With evGW@r²SCAN, we obtain for BiSbS3 in C2/m a theoretical bandgap energy of 1.15 eV. With HISS+SOC, we obtain for TaNb2MoS8 in Pmm2 a density of states within about 0.4 eV of the Fermi energy of 0.338 states/eV per atom. With DFT-PBEsol, we obtain for Sc3Cu4Si4 in C2/m a density of states within about 0.4 eV of the Fermi energy of 0.265 states/eV per atom. Calculations on the point defect F(C) in rock-salt zirconium(IV) carbide (1-in-16 replacement) with PET-MAD-S 1.6 (machine-learned potential) yield a substitution energy of -4.20 eV. Calculations on the (110) surface of Fr2TlRhF6 in Fm-3m (6.5 Å film) with TM yield a theoretical smallest valence-to-conduction band gap at the same k-point of 2.197 eV. Calculations on AuRhGeSeS3 in C2/m with DFT-r2SCAN yield an atomic volume of 19.2 Å^3/atom. Calculations on In3Ti2SnO6 in C2/m with DFT-PBEsol yield a mixing energy relative to InSnO2 and InTiO2 in the R-3m structure of -61.56 meV per atom, a Poisson's ratio (Hill) of 0.310, a longitudinal acoustic velocity (polycrystalline average) of 5.679 km/s, a polycrystalline transverse sound velocity of 2.978 km/s and a Debye characteristic temperature from elastic data of 406.3 K. With DFT-HSE06, we obtain for BaSn2Te3 in Pmc21 a theoretical largest Eg near the Fermi energy of 0.912 eV and a theoretical E_LUMO − E_HOMO of 0.912 eV. With DFT-PBEsol, we obtain for the (010) surface of BaCuSn in C2/m (4.4 Å film) a theoretical bandgap energy of 0.00 eV. Calculations on a film, in (101) orientation, of Zr3Fe2Au (around 9 Å in thickness, indices relative to the ordered structure's axes, outermost Fe exchanged for Mn) with DFT-r2SCAN yield a magnetic moment of 0.50 μ_B/atom. Experimentally, MnCo2Si (Fm-3m) has an ordered moment of 3.57 μB (Heusler, for Mn). Calculations on Heusler MnCo2Si with HISS yield a density of states within about 0.4 eV of the Fermi energy of 0.305 states/eV per atom and a maximum local spin moment of 3.612 Bohr magnetons. Calculations on the (110) face of ordered MgGe0.5Si0.5N2 in Pmn21 (8.4 Å thick) with DFT-HSE06 yield a theoretical smallest valence-to-conduction band gap at the same k-point of 3.047 eV. With DFT (LDA), we obtain for the point defect Au(Mg) (site 2 of 2) in Mg2ZnWO6 in R3 (1-in-8 replacement) a theoretical largest Eg near the Fermi energy of 1.466 eV and a theoretical E_LUMO − E_HOMO of 0.000 eV. With WC, we obtain for the (100) surface of CaZn2Sn2 in I4/mmm (9.0 Å film) a density of states within about 0.2 eV of the Fermi energy of 0.427 states/eV per atom. Calculations on the point defect Al(Mo)[0] (site 1 of 2) in Mo5RuAl2 in P-4m2 (32-atom host supercell, chemical potentials taken from the elemental phases) with DFT-PBEsol yield a ΔEf of -0.20 eV. Calculations on MnFeAs in F-43m with DFT-r2SCAN (remark: doubtful) yield a lowest Γ-point phonon frequency excluding acoustic modes (imaginary reported as negative) of 203.7 cm^-1. Calculations on Mo3VS5Se3 in P3m1 with r²SCAN+D3(BJ) yield a density of states within about 0.4 eV of the Fermi energy of 0.103 states/eV per atom, a spin polarization around the Fermi energy of -45.93 % and a maximum local spin moment of 0.954 Bohr magnetons. Calculations on Pd2Se3 in R-3c with DFT-PBEsol yield a density of states within about 0.4 eV of the Fermi energy of 0.519 states/eV per atom. With DFT-HSE06, we obtain for a film, in (110) orientation, of Sc4PdIn3 (around 9 Å in thickness, indices relative to the ordered structure's axes) a density of states within about 0.2 eV of the Fermi energy of 0.505 states/eV per atom. With r²SCAN+D3(BJ), we obtain for the point defect I(Te) (4-fold site) in TaTe2Br2 in C2/m (1-in-16 replacement) an a of 6.785 Å, a length of lattice vector b of 12.29 Å, a lattice parameter c of 7.518 Å, a mean distance between the dopant and its 4 nearest neighbours of 2.982 Å and a volumetric strain based on volume per atom of 0.524 %. Calculations on the (10-11) face of In3Se2 in R-3m (10.5 Å thick) with DFT-r2SCAN yield a surface energy of 0.45 J m-2. With Stillinger-Weber (force field), we obtain for HgZn2Te3 in P3m1 a c44 of 15.03 GPa, a Poisson's ratio (Hill) of 0.336, a longitudinal acoustic velocity (polycrystalline average) of 3.338 km/s, a polycrystalline transverse sound velocity of 1.660 km/s and a Debye characteristic temperature from elastic data of 178.4 K. Calculations on the point defect Zn(Mg)[0] in Mg2ZnIn8 in P4/mmm (cell size N_atoms = 33) with DFT-PBEsol yield a mean radial displacement of the defect's first coordination shell (positive outward) of -0.032 Å and a largest host-atom relaxation distance of 0.068 Å. With GAM, we obtain for a neutral Sn vacancy (site 2 of 5) in Sn5Ge9Si2 in Cm (48-atom cell) a density of states within about 0.4 eV of the Fermi energy of 0.165 states/eV per atom. Calculations on the (001) surface of TaPt2 in I4/mmm (16.8 Å film) with OFR2 yield a density of states within about 0.2 eV of the Fermi energy of 0.503 states/eV per atom. Calculations on Sr substituting for K in KTe3O6F in R-3 (1 in 4) with DFT-PBEsol yield a substitution energy of -0.76 eV. Calculations on a nanosheet of CdZn2Se3 in P21/m (1 layer thick) with PET-OMAD-S+D3(BJ) (machine-learned potential) yield a cleaving energy of 0.62 J m-2. With HSE12, we obtain for the (010) face of SrBiO2Br in P21/m (6.4 Å thick) (remark: doubtful: it includes the strain energy of another functional's geometry) a surface energy of 0.48 J m-2. With OFR2, we obtain for the point defect V(Zr)[0] in ordered Hf0.6Zr0.2Ti0.2N in R3m (cell size N_atoms = 40) a density of states within about 0.4 eV of the Fermi energy of 0.297 states/eV per atom. Calculations on the (001) face of IrAl3 in Cmcm (12.7 Å thick) with DFT-r2SCAN yield a surface energy of 1.97 J m-2. Calculations on the point defect V(N)[0] (3-fold site) in SrGeN2 in P21/c (32-atom host supercell, chemical potentials taken from the elemental phases) with BEEF-vdW (remark: doubtful: it includes the strain energy of another functional's geometry) yield a ΔEf of 1.93 eV. With OFR2, we obtain for the point defect V(Ta)[0] in TaPd in P4/mmm (tantalum-rich, 32 atoms/cell) (remark: doubtful: it includes the strain energy of another functional's geometry) a ΔEf of 2.20 eV.